DFT results

Crystal; Space group; Case; experimental value; Method; Result
LaRu₃Si₂; P6/mmm, #191; -3% [0001] uniaxial strain; unstrained LaRu3Si2 (phase not stated): band gap = 0 eV (a metal, no gap); DFT (PBEsol); calculated band gap 0.0 eV
Sr₂HfTiO₆; P4/mcc, #124; -; -; DFT (PBEsol); formation energy -3.3 eV per atom
ordered WS₀.₅Se₁.₅; Pmn2₁, #31; under biaxial strain of -2.25% in the (001) plane; -; GFN1-xTB (tight binding); volume 18 Å³ per atom
Ruddlesden-Popper distrontium stannate; I4/mmm, #139; -; -; mBJ; hole mass (harmonic mean over directions) 1.642 m_e
PAsO4; Pnma; -0.8% biaxial strain in the (001) plane; -; PBE+D3(BJ); "hole mass (harmonic mean over directions) 2.803 m_e; energy relative to the unstrained cell 0.497 meV/atom; mean in-plane stress, positive in tension -0.746 GPa"
titanium(III) nitride; Fm-3m, #225; cell parameters taken from ScN; unstrained TiN (Fm-3m): bulk modulus = 292 GPa; PBE+rVV10L; bulk modulus 118 GPa
LaPb₂NbO₆; Amm2, #38; +1.5% (001) biaxial strain, out-of-plane dimension fixed; -; MACE-MPA-0+D3(BJ) (machine-learned potential); "energy relative to the unstrained cell 4.091 meV/atom; mean in-plane stress, positive in tension 2.356 GPa"
KLaTi2O6; P4/mmm; -; -; DFT (PBEsol); volume 12 Å³ per atom
rutile titanium(IV) oxide; P4₂/mnm, #136; -; bulk modulus = 210 GPa (rutile); rigid-ion Morse (force field); bulk modulus 227 GPa
Ge3Si3N8; P-6; +0.5% biaxial strain in the (0001) plane; -; PET-OMat-S+D3(BJ) (machine-learned potential); "energy relative to the unstrained cell 0.767 meV/atom; mean in-plane stress, positive in tension 2.197 GPa"
PbSi3C2Ge2; P3m1; -; -; DFT (PBEsol); density of states within about 0.2 eV of the Fermi level 0.219 states/eV per atom
BaHfO₂; R3m, #160; -; -; SevenNet-0 (machine-learned potential); bulk modulus 79 GPa
Pb₃Ti₂SnO₉; Pm, #6; under biaxial strain of +1.5% in the (001) plane; -; r²SCAN0; calculated band gap 4.5 eV
Ba₂BiTaSe₆; Fm-3m, #225; -; -; DFT (PBEsol); formation energy -1.0 eV per atom
ordered WS₁.₅Se₀.₅; P-3m1, #164; -; -; PBE+D3(BJ); "density 8.348 g/cm³; mean distance to the nearest neighbour 2.430 Å; lattice constant a 3.184 Å; lattice constant c 24.60 Å"
WMnZn; Ama2, #40; -; -; DFT (PBEsol); density of states within about 0.4 eV of the Fermi level 0.929 states/eV per atom